Simulation summary

Within r²SCAN+rVV10, the band of the O-H stretch of hydrogen-bonded OH bonded to Hf and Si (one mode per cell) at the reacting site before the step O-HfI3* + H2O → O-HfI2(OH)* + HI (earlier: HfI4 binds at O-H and loses I as HI) on low-cristobalite SiO2(101) (single-silanol coverage: 4.9 nm⁻²) (cell area 1.6 nm²) (remark: such values missed their lab check in r2SCAN+rVV10; rough for a hydrogen-bonded group) is found to have a Morse-corrected vibrational frequency of 3273 1/cm.